## 4H-SiC [P6$_3$mc, #186], oxygen–aluminum complex (O$_{\mathrm{C}}$–Al$_{\mathrm{Si}}$), 4H polytype, charge 0, spin 1/2, on the hexagonal site of C and the quasi-cubic site of Si, about C1 symmetry, nucleus: Al with 1 O at 1.94 Å and 3 C at 1.95 to 1.97 Å, part of the defect, 3.31 Å from the atom with the most spin
HSE results
quadrupole coupling constant C$_Q$(²⁷Al): 17.0 MHz
EFG asymmetry parameter η: 0.17
atomic spin population (Voronoi partitioning): 0.022 electrons
integrated p spin density inside the atomic PAW sphere: 0.003 electrons
integrated d spin density inside the atomic PAW sphere: 0.001 electrons

## aqueous complexation of [Hf(OH)$_2$(H$_2$O)$_6$]²⁺ by C$_6$H$_6$O$_2$ yielding [Hf(C$_6$H$_4$O$_2$)(H$_2$O)$_6$]²⁺ + 2 H$_2$O, ligand, in any protonation state: catecholate
r2SCAN-D4/SMD//B3LYP-D4 with 12 explicit outer waters results
remark: not checked against measurements, and ωB97M-V/SMD's mean absolute error on binding constants is 2.5 log units
log10(K$_{eq}$) at T = 25 °C: 5.4

## amorphous GaZnO_x (Ga/Zn = 1/5), O atom (bonded to 1 Ga and 3 Zn; 3.60 Å from the defect) at interstitial H (charge -1; as a hydroxyl; nearest metals Zn at 2.4 Å, Zn at 2.4 Å, Zn at 2.5 Å, Ga at 2.6 Å and Zn at 2.8 Å)
r²SCAN results
remark: not checked against measurements; a learned potential made the glass; metals trap two of the electrons, and in HSE06 such forms are almost never as stable as charge +1; without the cell's charged background, about 0.2 eV higher per unit of positive charge; with the core hole its sign may differ
initial-state O 1s binding energy relative to the average for oxygen in the defect-free film: 0.12 eV
initial-state O 1s core-level binding energy shift relative to the same atom in the defect-free structure: 0.00 eV

## CH$_2$OH* → CHOH* + H* on the Al-terminated NiAl(100) surface
r2SCAN+rVV10//rev-vdW-DF2 results
remark: not checked against measurements
surface reaction energy ΔE, each adsorbate in its own cell: 0.34 eV

## an O vacancy with added H and F near the interface of GeO2 on Ge(001), 0.4 Å into the amorphous GeO2 from interface 1
r²SCAN results
remark: one site in one model; not checked against measurements
reaction energy for passivation exchanging atoms with gas-phase H$_2$ and F$_2$, Fermi level at mid-gap of Ge, exothermic negative: -4.07 eV
passivation reaction energy (negative if exothermic) from HF (Fermi level at mid-gap of Ge): -1.25 eV

## gaseous Se(SiMe3)F, name: fluoro(trimethylsilyl)selenium
binary-encounter-Bethe (BEB) theory on G0W0 levels//ωB97X-D3(BJ) results
remark: not checked against measurements
total electron impact ionisation cross-section at 10 eV: 0.211 Å²
total electron impact ionisation cross-section at 12 eV: 0.888 Å²
total electron impact ionisation cross-section at 15 eV: 2.55 Å²
total electron impact ionisation cross-section at 20 eV: 6.68 Å²
total electron impact ionisation cross-section at 30 eV: 12.5 Å²
total electron impact ionisation cross-section at 50 eV: 17.0 Å²

## diamond(100)-(2×1), with one H on each dimer atom, etch step (*C)2(*CH)CH + HF(g) + HF(g) → (*C)2(*CH)CF + HF(g) + H2(g) (HF replacing H, with a second HF as the proton's relay), 1.01 nm² cell
transition-state theory on HSE06-D3(BJ)//r2SCAN+rVV10 results
remark: r2SCAN+rVV10 missed its lab check on barriers; the saddle may be that of another motion
log10 k (k in s⁻¹, reaction from the adsorbed state, 25 °C): -41.5
log10 k (k in s⁻¹, reaction from the adsorbed state, 250 °C): -18.1
log10 k (k in s⁻¹, reaction from the adsorbed state, 600 °C): -5.6

## MgO [Fm-3m], Pd on Mg's site, neutral, 2 unpaired electrons, 1e20 defects/cm³
PBEsol (partly with r2SCAN force constants) + T-matrix and Boltzmann transport results
remark: the same calculation in r2SCAN missed its lab check; leaves out scattering by the defect's spin or reorientation
lattice thermal conductivity at 300 K with defect scattering from the mass difference only: 44.3 W/m-K
lattice thermal conductivity at 300 K with defect scattering from force-constant changes only: 49.0 W/m-K

## SiH$_3$N(CH$_3$)$_2$(ads) → SiH$_2$N(CH$_3$)$_2$(ads) + H(ads) on C54 TiSi$_2$(111) (Si termination, N(CH$_3$)$_2$ precoverage 3.7 nm⁻²), 1.36 nm² of surface per periodic cell
harmonic transition-state theory on r2SCAN+rVV10//rev-vdW-DF2 results
remark: the same calculation in rev-vdW-DF2 missed its lab check on clean surfaces' barriers; an adsorbed state may be short-lived; it may split as it lands; the layer rearranges into a higher form than its reference, and a lower one may exist; may be too fast, as any rise to the separated fragments isn't counted
decadic logarithm of the forward rate coefficient in s⁻¹ at 200 °C: 4.6
decadic logarithm of the forward rate coefficient in s⁻¹ at 300 °C: 5.5
decadic logarithm of the forward rate coefficient in s⁻¹ at 400 °C: 6.2

## ZnF$_2$ bulk phase [P42/mnm], etch reaction ZnF2(s) + 2 N2H4(g) → ZnF2(N2H4)2(g)
ωB97M-V//r2SCAN+rVV10 results
remark: only r2SCAN+rVV10 has a lab check's verdict
overall reaction energy per atom removed: 0.62 eV

## the reaction SiH* → H* + Si* on Rh(100)
harmonic transition-state theory on rev-vdW-DF2 results
remark: this method missed its lab check on barriers; the saddle is mainly another motion than the bond's breaking
decadic logarithm of the forward rate coefficient in s⁻¹ at 200 °C: 7.6
decadic logarithm of the forward rate coefficient in s⁻¹ at 300 °C: 8.5
decadic logarithm of the forward rate coefficient in s⁻¹ at 400 °C: 9.2
base-10 logarithm of the per-site reverse rate constant in s⁻¹ at 300 °C and unit coverages: 6.2

## reaction MoH2Cp2* → MoHCp2* + H* on Mo(110) precovered with 6.8 O per nm², 1.75 nm² of surface per periodic cell
harmonic transition-state theory on rev-vdW-DF2 results
remark: this method missed its lab check on clean surfaces' barriers; an adsorbate's ring lies on the surface, and has nearly left its metal; may be too fast, as any rise to the separated fragments isn't counted
decadic logarithm of the forward rate coefficient in s⁻¹ at 200 °C: 12.1
decadic logarithm of the forward rate coefficient in s⁻¹ at 300 °C: 12.3
decadic logarithm of the forward rate coefficient in s⁻¹ at 400 °C: 12.4

## hydroxylated hexagonal La2O3(0001), with 10.0 OH per nm², reaction O-Zr(NEtMe)3* + H2O → O-Zr(NEtMe)2(OH)* + HNEtMe (co-reactant's ligand exchange; following O-H* + Zr(NEtMe)4 → O-Zr(NEtMe)3* + HNEtMe; the grafted Zr is bonded to one O and one OH of the surface), 1.20 nm² cell
HSE06-D3(BJ)//r2SCAN+rVV10 results
remark: not checked against measurements
reactant adsorption energy (negative if bound): -0.85 eV
reaction energy from separated reactants to separated products: -0.12 eV
E$_{rxn}$ with the gaseous product still adsorbed, relative to the separated reactants: -1.34 eV
ΔE$_{des}$ of the gaseous product: 1.22 eV

## zinc blende GaN co-doped with 16.7% Zn and 16.7% Ge on the cation sites, no applied stress, one SQS realization with cell contents Ga$_{32}$Zn$_8$Ge$_8$N$_{48}$
r²SCAN results
remark: not checked against measurements
a lattice parameter: 4.503 Å

## amorphous GaZnO_x (Ga/Zn = 1/1), O atom (bonded to 2 Ga and 1 Zn; 3.18 Å from the defect) at an O vacancy holding one H (charge -1; as H on metal; the missing O was bonded to 1 Ga and 3 Zn; nearest metals Zn at 1.7 Å, Zn at 1.9 Å, Ga at 2.2 Å, Zn at 2.6 Å and Ga at 3.2 Å)
LAK on r2SCAN geometries results
remark: such values missed their lab check; a learned potential made the glass; metals trap two of the electrons
C_Q(¹⁷O): 4.85 MHz

## the reaction AlI* + H* → Al* + HI* on Al/Cu-terminated η2-CuAl(001) (axes b < c < a)
rev-vdW-DF2 results
remark: this method puts whole depositions too far uphill
surface reaction energy ΔE, each adsorbate in its own cell: 1.59 eV

## adsorbate-free Pt (111) facet, C atom (in C5H16NSi2; bonded to 3 H and Si; one of 5 alike) of reacted SiMe3(NHSiMe3) (split into C5H16NSi2 (on Pt) and CH3 (on Pt)), coverage 0.94 × 10¹⁴ cm⁻²
RPBE ΔSCF on r2SCAN+rVV10 geometries results
remark: its lab check passed, but had no case like this; other products may be lower
binding energy of the C 1s photoemission line (zero at the Fermi level, calibrated using one measured line): 283.64 eV

## O vacancy with added H near the interface of orthorhombic Hf$_{0.5}$Zr$_{0.5}$O$_2$(100) on amorphous SiO$_2$, within orthorhombic-phase Hf$_{0.5}$Zr$_{0.5}$O$_2$ at a distance of 3.0 Å from interface 1
r²SCAN results
remark: one site in one model; a nearby site is lower; a lower state of another sort isn't counted; not checked against measurements
binding energy (positive if bound) relative to a free H atom (Fermi level at mid-gap of orthorhombic Hf0.5Zr0.5O2): 2.62 eV

## zinc-blende AlAs [F-43m, #216], arsenic vacancy (V$_{\mathrm{As}}$), total spin moment of 1 μB in the 0 charge state and 0 μB in the -1 charge state
HSE results
remark: one charge is never the lowest (negative U); from an extrapolated curve; such barriers missed their lab check, and real ones can be far lower
hole capture barrier E$_b$ (classical, CCD, initial charge state q = -1): 0.81 eV

## amorphous InZnO_x (In/Zn = 2/1), In atom (bonded to 5 O; 3.25 Å from the defect) at an O vacancy (charge +2; the missing O was bonded to 3 In and 1 Zn; nearest metals In at 2.3 Å, In at 2.3 Å, In at 2.6 Å, Zn at 2.7 Å and In at 3.3 Å)
HSE06 on r2SCAN geometries results
remark: such values missed their lab check, which had only other elements; a learned potential made the glass; includes a lasting rearrangement of the glass
¹¹⁵In nuclear quadrupole coupling constant (C_Q): 187 MHz

## monoclinic ZrO$_2$ [P2$_1$/c, #14], substitutional platinum on the zirconium site (Pt$_{\mathrm{Zr}}$), N↑ − N↓ equivalent to 1 μB at q = -1 and 0 μB at q = -2, higher-lying local minimum at q = -2
r²SCAN results
remark: one charge is never the lowest (negative U); this method missed its lab check
(2−/−) level relative to the valence band maximum: 3.19 eV
(2−/−) level's depth below the conduction band minimum: 0.96 eV

## amorphous InGaZnO_x (In/Ga/Zn molar ratio 4/1/1), O atom (bonded to 1 In and 2 Zn; to 2 In and 2 Zn without the defect; 3.46 Å from the defect) at an O vacancy (charge +2; the missing O was bonded to 4 In; nearest metals In at 2.0 Å, In at 2.3 Å, In at 2.5 Å, In at 2.6 Å and In at 3.1 Å)
HSE06 on r2SCAN geometries results
remark: such values missed their lab check; a learned potential made the glass; includes a lasting rearrangement of the glass
C_Q(¹⁷O): 5.00 MHz

## GaAlSb2 [P-4m2], Ta on Ga's site, an ordered alloy
DD-RSH-CAM results
nearest-neighbour distance d$_{NN}$ of Ta (neighbour: Sb), charge +1: 2.69 Å
Ta off-site displacement, q = +1: 0.03 Å
nearest-neighbour distance d$_{NN}$ of Ta (neighbour: Sb), charge 0: 2.71 Å
Ta off-site displacement, q = 0: 0.02 Å

## bare Pd(111), Cl atom (in Cl4W; bonded to W) of the adsorbed product of the step WCl5 → WCl4* + Cl*, coverage 0.95 per nm²
RPBE ΔSCF on r2SCAN+rVV10 geometries results
remark: its lab check passed, but had no case like this; the product may have lower forms
binding energy of the Cl 2p3/2 photoemission line (zero at the Fermi level, calibrated using one measured line): 198.15 eV

## the aqueous oxidation of the Ge-Si bond of Ge(OH)F2-SiH3 (a cluster model of SiGe) by peracetic acid, 3 further explicit waters, etchant at 1 mol/L, an alternative to the lowest path found, multistep oxidation
LC-ωPBE-D3(BJ)/SMD//B3LYP-D4 results
remark: this method missed its lab check; rough, as a constrained structure stands in for a saddle; ωB97M-V's barriers for Ge and SiGe are far above those from measured etch rates
overall free-energy barrier ΔG‡ (25 °C, largest climb from the reactants or any earlier minimum): 74.1 kJ mol⁻¹

## transition state of the gas-phase protolysis Rh(EtCp)(CO)2 + CH3SH → Rh(CH3S)(CO)2 + EtCpH, singlet path; EtCpH: 1-ethylcyclopentadiene
ωB97X-D3(BJ) results
imaginary frequency magnitude: 1035 cm⁻¹
Hirshfeld partial charge summed over the first reactant's atoms: -0.01 e

## wurtzite GaN [P6$_3$mc, #186], cadmium–calcium complex (Cd$_{\mathrm{Ga}}$–Ca$_{\mathrm{Ga}}$), charge -1, spin 1/2, about Cs symmetry, nucleus: N with 3 Ga at 1.90 to 1.91 Å and 1 Cd at 2.16 Å, 3.34 Å from the atom with the most spin, mean of 2 alike
HSE results
integrated p spin density inside the atomic PAW sphere: 0.026 electrons

## O_i near the interfaces of the ZrO$_2$/SiO$_2$/Si(001) stack, in amorphous SiO$_2$, 0.9 Å from interface 1 (SiO$_2$ on the top Si(001) surface), bonded to 2 Si for q = +1 and 2 Si for q = -2
HSE results
remark: one site in one model; a metastable level; its rebonding leaves an atom further out short of a bond; the defect moves or rebonds away from this site; not converged with the cell's size; this method missed its lab check
(0/-1) charge transition level above the Si VBM: 0.75 eV
thermodynamic transition level (0/-1), energy below the conduction band minimum of Si: 0.38 eV
E(0/-1) − E$_V$, with E$_V$ of amorphous SiO$_2$: 4.64 eV
(0/-1) charge transition level below the CBM of amorphous SiO$_2$: 2.83 eV
E(0/-1) − E$_V$, with E$_V$ of amorphous ZrO$_2$: 3.84 eV
(0/-1) charge transition level below the CBM of amorphous ZrO$_2$: 1.22 eV

## polar orthorhombic (Pca21) Hf0.5Zr0.5O2 with Mg on 6.25% of the cation sites and compensating vacancies on 3.12% of the O sites, (001) film at +2% biaxial strain, one quasi-random Hf15Zr15Mg2O62 cell, uniform polarization reversal with oxygen crossing the cation planes, through Pbcm
GGA-PBEsol results
remark: the same calculation in r2SCAN+rVV10 missed its lab check; real films switch at far lower fields
theoretical intrinsic coercivity from the steepest slope of the polarization-reversal path, forward: 26.0 MV/cm
intrinsic coercive field for backward switching, from the steepest slope of the energy path: 12.4 MV/cm

## zinc-blende GaSb [F-43m], vacancy of Sb next to interstitial H, charge +2, C3v symmetry, local vibrational mode: the 2nd highest of 2, a bend or wag of H across its bond to Ga, 2-fold degenerate
PBEsol at r2SCAN's lattice results
harmonic wavenumber for a supercell of 64 lattice sites with single-k-point sampling: 438 cm⁻¹

## reaction HF + SiF$_3$(Si(GeH$_3$)(SiH$_3$)$_2$) → SiF$_4$ + SiH(GeH$_3$)(SiH$_3$)$_2$ in aqueous solution, 1 molar in pure water, molecules treated as undissociated, explicit solvent omitted
DLPNO-CCSD(T)/CBS//B3LYP-D4 plus ωB97M-V/SMD solvation results
remark: checked against only a few measurements; the continuum hydrates HF too weakly
free energy of reaction ΔG$_r$ (T = 25 °C): -120.2 kJ mol⁻¹

## Si$_{28}$B$_{24}$N$_{54}$C$_8$H$_{10}$ model of amorphous SiBCN with 8 at.% hydrogen, one NO molecule
transition-state theory on PBE0-D3(BJ) on r2SCAN+rVV10 geometries results
remark: not checked against measurements; the glass is a bond-switching model; the search can miss sites where the gas takes an electron or reacts; for the intact gas, which may also react with the glass; may be too low, as a cell with no path isn't counted; uncertain by an order of magnitude or more; a real film may be far more permeable; in some cells what the saddle joins is unconfirmed, or the barrier is only a lower bound for its path, or the top is approximate, as no saddle converged
log10 permeability in mol/(m s Pa) at 200 °C (dilute-gas limit, median of 4 cells): -25.4
log10 permeability in mol/(m s Pa) at 400 °C (dilute-gas limit, median of 4 cells): -22.4